gas-phase reaction Zr(tBu)(OMe)3 → Zr(OMe)3 + tBu
functional: a collision-limit estimate on CCSD(T)//PBE0-D3(BJ)
remark: not checked against measurements
upper-bound log10 k(p→∞) at 400 °C, with k in s⁻¹: 0.4

gas-phase reaction HfCpH3 → HfCpH2 + H
functional: a collision-limit estimate on ωB97M-V//PBE0-D3(BJ)
remark: not checked against measurements
upper-bound log10 k(p→∞) at 200 °C, with k in s⁻¹: -20.0
upper-bound log10 k(p→∞) at 300 °C, with k in s⁻¹: -13.6
upper-bound log10 k(p→∞) at 400 °C, with k in s⁻¹: -9.0

gas-phase reaction AlMeCl2(C2H4) → AlMeCl2 + C2H4
functional: a collision-limit estimate on r²SCAN-D4//PBE0-D3(BJ)
remark: not checked against measurements
upper-bound log10 k(p→∞) at 200 °C, with k in s⁻¹: 12.5

gas-phase reaction Rh(C5Me5)(chd) → Rh(chd) + C5Me5, chd: 1,3-cyclohexadiene
functional: a collision-limit estimate on CCSD(T)//PBE0-D3(BJ)
remark: not checked against measurements; a structure keeps a stray imaginary mode
upper-bound log10 k(p→∞) at 200 °C, with k in s⁻¹: -31.2
upper-bound log10 k(p→∞) at 300 °C, with k in s⁻¹: -22.1
upper-bound log10 k(p→∞) at 400 °C, with k in s⁻¹: -15.8

gas-phase reaction Ga(Me-amd) → Ga + Me-amd, Me-amd: N,N'-dimethylacetamidinato
functional: a collision-limit estimate on CCSD(T)//PBE0-D3(BJ)
remark: not checked against measurements; the program warned about an electronic state
upper-bound log10 k(p→∞) at 200 °C, with k in s⁻¹: -22.6
upper-bound log10 k(p→∞) at 300 °C, with k in s⁻¹: -15.7
upper-bound log10 k(p→∞) at 400 °C, with k in s⁻¹: -10.9

gas-phase reaction LaCp2(SiMe3) → LaCp2 + SiMe3
functional: a collision-limit estimate on CCSD(T)//PBE0-D3(BJ)
remark: not checked against measurements; a large T1 diagnostic
upper-bound log10 k(p→∞) at 200 °C, with k in s⁻¹: -6.6
upper-bound log10 k(p→∞) at 300 °C, with k in s⁻¹: -2.0
upper-bound log10 k(p→∞) at 400 °C, with k in s⁻¹: 1.3

the gas-phase reaction [La(OMe)3]2 → 2 La(OMe)3
functional: a collision-limit estimate on ωB97M(2)//PBE0-D3(BJ)
remark: not checked against measurements
upper-bound log10 k(p→∞) at 200 °C, with k in s⁻¹: -4.9
upper-bound log10 k(p→∞) at 300 °C, with k in s⁻¹: -0.7
upper-bound log10 k(p→∞) at 400 °C, with k in s⁻¹: 2.2

gas-phase reaction [In(OMe)]2 → 2 In(OMe)
functional: a collision-limit estimate on PBE0-D3(BJ)
remark: not checked against measurements
upper-bound log10 k(p→∞) at 200 °C, with k in s⁻¹: 2.0

the gas-phase reaction Mo(CO)5(CNMe) → Mo(CO)4(CNMe) + CO, CNMe: methyl isocyanide
functional: a collision-limit estimate on ωB97M(2)//PBE0-D3(BJ)
remark: not checked against measurements
upper-bound log10 k(p→∞) at 200 °C, with k in s⁻¹: 0.2
upper-bound log10 k(p→∞) at 300 °C, with k in s⁻¹: 3.4
upper-bound log10 k(p→∞) at 400 °C, with k in s⁻¹: 5.6

the gas-phase reaction Cr(OAc)3 → Cr(OAc)2 + OAc
functional: a collision-limit estimate on CCSD(T)//PBE0-D3(BJ)
remark: not checked against measurements; the program warned about an electronic state
upper-bound log10 k(p→∞) at 200 °C, with k in s⁻¹: -19.8
upper-bound log10 k(p→∞) at 300 °C, with k in s⁻¹: -12.8
upper-bound log10 k(p→∞) at 400 °C, with k in s⁻¹: -8.0

the gas-phase reaction TaCpCl4 → TaCl4 + Cp
functional: a collision-limit estimate on r²SCAN-D4//PBE0-D3(BJ)
remark: not checked against measurements
upper-bound log10 k(p→∞) at 200 °C, with k in s⁻¹: -8.1
upper-bound log10 k(p→∞) at 300 °C, with k in s⁻¹: -3.2
upper-bound log10 k(p→∞) at 400 °C, with k in s⁻¹: 0.2

gas-phase reaction Fe(PF3)5 → Fe(PF3)4 + PF3
functional: a collision-limit estimate on ωB97M(2)//PBE0-D3(BJ)
remark: not checked against measurements; far from the other functionals
upper-bound log10 k(p→∞) at 400 °C, with k in s⁻¹: -2.2

gas-phase reaction Ru(CO)4 → Ru(CO)3 + CO
functional: a collision-limit estimate on PBE0-D3(BJ)
remark: not checked against measurements
upper-bound log10 k(p→∞) at 200 °C, with k in s⁻¹: -1.6
upper-bound log10 k(p→∞) at 300 °C, with k in s⁻¹: 1.9

gas-phase reaction Zr(allyl)(NMe2)3 → Zr(NMe2)3 + allyl
functional: a collision-limit estimate on CCSD(T)//PBE0-D3(BJ)
remark: not checked against measurements; the program warned about an electronic state
upper-bound log10 k(p→∞) at 400 °C, with k in s⁻¹: -2.0

gas-phase reaction [ZnMeCl]2 → 2 ZnMeCl
functional: a collision-limit estimate on r²SCAN-D4//PBE0-D3(BJ)
remark: not checked against measurements
upper-bound log10 k(p→∞) at 200 °C, with k in s⁻¹: 8.9
upper-bound log10 k(p→∞) at 300 °C, with k in s⁻¹: 10.3
upper-bound log10 k(p→∞) at 400 °C, with k in s⁻¹: 11.3

gas-phase reaction [Sr(OEt)2]2 → 2 Sr(OEt)2
functional: a collision-limit estimate on r²SCAN-D4//PBE0-D3(BJ)
remark: not checked against measurements
upper-bound log10 k(p→∞) at 200 °C, with k in s⁻¹: -6.5
upper-bound log10 k(p→∞) at 300 °C, with k in s⁻¹: -1.9
upper-bound log10 k(p→∞) at 400 °C, with k in s⁻¹: 1.4

the gas-phase reaction Al(SiH3)3 → Al(SiH3)2 + SiH3
functional: a collision-limit estimate on PBE0-D3(BJ)
remark: not checked against measurements
upper-bound log10 k(p→∞) at 200 °C, with k in s⁻¹: -11.7
upper-bound log10 k(p→∞) at 300 °C, with k in s⁻¹: -6.5
upper-bound log10 k(p→∞) at 400 °C, with k in s⁻¹: -2.8

the gas-phase reaction AlMe2(Me-amd) → AlMe2 + Me-amd, Me-amd: N,N'-dimethylacetamidinato
functional: a collision-limit estimate on CCSD(T)//PBE0-D3(BJ)
remark: not checked against measurements; the program warned about an electronic state
upper-bound log10 k(p→∞) at 200 °C, with k in s⁻¹: -35.3
upper-bound log10 k(p→∞) at 300 °C, with k in s⁻¹: -25.6
upper-bound log10 k(p→∞) at 400 °C, with k in s⁻¹: -18.8

the gas-phase reaction TiCpCl3 → TiCl3 + Cp
functional: a collision-limit estimate on ωB97M-V//PBE0-D3(BJ)
remark: not checked against measurements; unsure, as CCSD(T) disagrees
upper-bound log10 k(p→∞) at 200 °C, with k in s⁻¹: -12.0
upper-bound log10 k(p→∞) at 300 °C, with k in s⁻¹: -6.5
upper-bound log10 k(p→∞) at 400 °C, with k in s⁻¹: -2.6

gas-phase reaction Re(SiH3)(CO)5 → Re(CO)5 + SiH3
functional: a collision-limit estimate on PBE0-D3(BJ)
remark: not checked against measurements
upper-bound log10 k(p→∞) at 200 °C, with k in s⁻¹: -12.2
upper-bound log10 k(p→∞) at 300 °C, with k in s⁻¹: -6.9
upper-bound log10 k(p→∞) at 400 °C, with k in s⁻¹: -3.1

the gas-phase reaction [Y(NMe2)3]2 → 2 Y(NMe2)3
functional: a collision-limit estimate on r²SCAN-D4//PBE0-D3(BJ)
remark: not checked against measurements
upper-bound log10 k(p→∞) at 200 °C, with k in s⁻¹: -7.6
upper-bound log10 k(p→∞) at 300 °C, with k in s⁻¹: -3.0
upper-bound log10 k(p→∞) at 400 °C, with k in s⁻¹: 0.3

the gas-phase reaction LaCp2Me → LaCp2 + Me
functional: a collision-limit estimate on ωB97M-V//PBE0-D3(BJ)
remark: not checked against measurements
upper-bound log10 k(p→∞) at 200 °C, with k in s⁻¹: -12.4
upper-bound log10 k(p→∞) at 300 °C, with k in s⁻¹: -7.1
upper-bound log10 k(p→∞) at 400 °C, with k in s⁻¹: -3.4

gas-phase reaction Sc(C5Me5)3 → Sc(C5Me5)2 + C5Me5
functional: a collision-limit estimate on PBE0-D3(BJ)
remark: not checked against measurements
upper-bound log10 k(p→∞) at 200 °C, with k in s⁻¹: 9.9
upper-bound log10 k(p→∞) at 300 °C, with k in s⁻¹: 12.1

gas-phase reaction In(NMe2)2(OH) → In(NMe2)(OH) + NMe2
functional: a collision-limit estimate on PBE0-D3(BJ)
remark: not checked against measurements
upper-bound log10 k(p→∞) at 200 °C, with k in s⁻¹: -2.7
upper-bound log10 k(p→∞) at 300 °C, with k in s⁻¹: 1.3